reaction 6 AlH3(N(CH3)3)(g) + 2 WOF4(g) → W(s) + WO2F2(g) + 6 AlF(g) + 6 N(CH3)3(g) + 9 H2(g) by optB88-vdW//rev-vdW-DF2 (remark: this method missed its lab check, putting depositions too far uphill) -> electronic reaction energy 4.30 eV, reaction free energy with each gas at 1 bar (200 °C) -5.25 eV, reaction free energy with each gas at 1 bar (300 °C) -7.10 eV, reaction free energy with each gas at 1 bar (400 °C) -8.95 eV
reaction 7/3 Ti(C6H6)2(g) + 7 SiH2Cl2(g) → TiSi2(s) + 4/3 TiCl3(g) + 7/3 C6H6(g) + 5 SiCl2(g) + 7 C2H2(g) + 7 H2(g) by rev-vdW-DF2 (remark: this method missed its lab check, putting depositions too far uphill) -> electronic reaction energy 21.45 eV, reaction free energy with each gas at 1 bar (200 °C) 10.61 eV, reaction free energy with each gas at 1 bar (300 °C) 8.59 eV, reaction free energy with each gas at 1 bar (400 °C) 6.55 eV